With rev-vdW-DF2, we obtain for CH3N(CH2)CH2CN(CH3)CH3_ads on cobalt (0001) (remark: this method missed its lab check) a formation energy (gas-phase references: CH4, NH3, H2) of 5.40 eV.
Calculations on the reaction SiH2Cl2(g) → SiHCl2* + H* (dissociative adsorption) at the two atoms of the upper terrace's last dimer (bare Si and bare Si) on stepped Si(001)-(2×1) with rebonded SB steps, H-terminated except at the reaction site (4.73 nm² supercell) with transition-state theory on HSE06-D3(BJ)//r2SCAN+rVV10 with a CCSD(T) cluster correction (remark: r2SCAN+rVV10 missed its lab check on barriers) yield a base-10 logarithm of the per-site rate (s⁻¹, per free site) of barrier crossing from the gas at 1 Torr and 400 °C of 0.2, a base-10 logarithm of the per-site rate (s⁻¹, per free site) of barrier crossing from the gas at 1 Torr and 600 °C of 0.5, a base-10 logarithm of the per-site rate (s⁻¹, per free site) of barrier crossing from the gas at 1 Torr and 800 °C of 0.7, a base-10 logarithm of the per-site rate (s⁻¹, per free site) of barrier crossing from the gas at 1 Torr and 1000 °C of 0.9, a common logarithm of the rate constant in s⁻¹ for the adsorbed reactant to cross the barrier at 400 °C of 8.2 and a common logarithm of the rate constant in s⁻¹ for the adsorbed reactant to cross the barrier at 600 °C of 8.9.